Computed values

[PBEsol] Nb1 Pd1 S6 Ta1, sheet, +6% uniaxial strain along the shortest lattice vector: density of states within about 0.2 eV of the Fermi level = 0.102 states/eV per atom, energy relative to the unstrained cell = 36.17 meV/atom, uniaxial stress, positive in tension = 5.766 N/m
[rev-vdW-DF2] Nb1 Se2 Te2 W1 (P-6m2, No. 187): density of states within about 0.2 eV of the Fermi level = 0.588 states/eV per atom
[r²SCAN+rVV10] N1 Nb1 (F-43m, No. 216), lattice parameters set to HfN values: density of states within about 0.2 eV of the Fermi level = 0.754 states/eV per atom
[rev-vdW-DF2] Nb1 Te4 W1 (P-6m2, No. 187), uniaxial strain ∥ [1-100]: +3.6%, transverse dimensions constant: density of states within about 0.2 eV of the Fermi level = 0.562 states/eV per atom, energy relative to the unstrained cell = 10.75 meV/atom, uniaxial stress, positive in tension = 3.777 GPa
[r²SCAN] Mo1 N2 Zr1 (P-6m2, No. 187): density of states within about 0.2 eV of the Fermi level = 0.356 states/eV per atom, mean Fermi velocity = 2.493 10⁵ m/s
[LDA] L12-ordered CoNi3: density of states within about 0.2 eV of the Fermi level = 1.505 states/eV per atom, mean Fermi velocity = 2.357 10⁵ m/s, spin polarisation near the Fermi level = -80.65 %, largest spin moment on one atom = 1.768 μB; vs experimental value: CoNi3 (Fm-3m): ordered moment 1.9 μB (for Co, neutron diffraction)
[r²SCAN] Ba2MnFeO6 (P4/mmm), +3% biaxial strain in the (001) plane: density of states within about 0.2 eV of the Fermi level = 0.131 states/eV per atom, spin polarisation near the Fermi level = 63.35 %, largest spin moment on one atom = 3.104 μB
[SCAN] ordered NiGe0.25Si0.75 (Pm, No. 6): density of states within about 0.2 eV of the Fermi level = 0.239 states/eV per atom
[LDA] B2 CeMg (Pm-3m) (remark: doubtful): density of states within about 0.2 eV of the Fermi level = 3.515 states/eV per atom, spin polarisation near the Fermi level = 63.09 %
[PBE] ReMoO6 (P4/mmm), at 7.5 GPa: density of states within about 0.2 eV of the Fermi level = 0.155 states/eV per atom
[PBEsol] D019 V3Sn (P63/mmc, No. 194), at 2 gigapascals: density of states within about 0.2 eV of the Fermi level = 1.336 states/eV per atom
[SCAN] C2 Nb2 Ta1 V1 (Cm, No. 8), +3.6% axial strain in the [100] direction: density of states within about 0.2 eV of the Fermi level = 0.329 states/eV per atom